Simulation summary

compound, space group, functional, volume per atom [Å3/atom]
RbBa3Ca12Nb16O48, Pm, DFT-r2SCAN, 13